Calculated properties

1. P-4m2 Si3Ge with 7.5×10²⁰ Zn atoms/cm³ occupying 2.08% of the Si positions, chemically ordered alloy, supercell of neutral dopants, mm2 dopant site with 2 Si and 2 Ge nearest neighbors, lattice constants from undoped r2SCAN, SOC not included: DFT-r2SCAN (remark: the same calculation in HSE06 missed its lab check; another form is close in energy, and other methods may prefer it; the mass is rough, as the band is strongly mixed) optical (conductivity) effective mass of holes 0.420 m₀, ωp (unscreened) 2.23 eV
2. SiGe:Be (F-43m, [Be] = 1.5×10²¹ cm⁻³, 6.25% of the Ge sublattice), ordered alloy, periodic dopants in charge state q = 0, undoped lattice parameters from r2SCAN, w/o SOC: LAK on r²SCAN geometries (remark: the same calculation in HSE06 missed its lab check) optical (conductivity) effective mass of holes 0.412 m₀, ωp (unscreened) 3.13 eV
3. AlAs (F-43m) with Cd on 6.25% of the Al sites (1.4×10²¹ cm⁻³), periodic array of neutral dopants, at the undoped r2SCAN lattice, no spin-orbit coupling: HSE06 on r²SCAN geometries (remark: this method missed its lab check; the mass is rough, as the band is strongly mixed) optical (conductivity) effective mass of holes 0.567 m₀, ωp (unscreened) 1.82 eV
4. GaP:Mg (F-43m, [Mg] = 1.5×10²¹ cm⁻³, 6.25% of the Ga sublattice), neutral dopants arranged periodically, fixed undoped r2SCAN cell, without spin-orbit interaction: HSE06 on r²SCAN geometries (remark: this method missed its lab check) optical (conductivity) effective mass of holes 0.513 m₀, ωp (unscreened) 2.04 eV